Calculations on a two-dimensional structure of PbBi₂Te₄ with DFT (LDA) yield a lowest zone-centre optic mode frequency (negative when imaginary) of 28.48 cm-1.

With DFT (r2SCAN), we obtain for Ag₃CuNi₂Sn₂ in #115 (-0.8% [100] uniaxial strain) a DOS within ~0.2 eV of EF of 0.416 states/eV per atom.

With DFT (PBEsol), we obtain for Pd₂Au in #71 (applied [100]–[010] shear of +2.25%) a lowest zone-centre optic mode frequency (negative when imaginary) of 103.9 cm-1.

Calculations on CdMgSSe in P3m1 (+1.5% biaxial strain in the (11-20) plane) with B3LYP yield a calculated min. direct gap of 2.447 eV.

With PET-OMat-S (machine-learned potential), we obtain for VW₂GeSi₅ in #107 a VRH shear modulus G of 143.5 GPa, a Young's modulus E in the Hill approximation of 343.6 GPa, a second-order elastic constant C11 of 318.5 GPa, a second-order elastic constant C12 of 148.7 GPa, a second-order elastic constant C13 of 94.03 GPa and a second-order elastic constant C33 of 391.1 GPa.

With MACE-MPA-0 (machine-learned potential), we obtain for MgHfSi in #194 a VRH shear modulus G of 61.67 GPa, a Young's modulus E in the Hill approximation of 155.7 GPa, a second-order elastic constant C11 of 172.4 GPa, a second-order elastic constant C12 of 72.83 GPa, a second-order elastic constant C13 of 81.85 GPa and a second-order elastic constant C33 of 162.8 GPa.

Calculations on TaMoSe₄ in #187 with rev-vdW-DF2 yield a cell volume per atom of 22 Å³ per atom.

With r2SCAN+rVV10, we obtain for RuPdZnPb in #99 a cell volume per atom of 16 Å³ per atom.